Computed values

r2SCAN+rVV10 run on bare Mo(110), surface Mo atom (bonded to 10 Mo, and to Al of the adsorbate; level with the adsorbate-free surface's top heavy atom) beside intact adsorbed AlHMe2, coverage 0.89 per nm² (remark: partly dissociated, with a bond stretched by over 18%; at best metastable, as a reacted form is lower) finished: shortest bond length Mo-Mo = 2.63 Å, longest bond length Mo-Mo = 3.25 Å, bond length Mo-Al (to the adsorbate) = 2.77 Å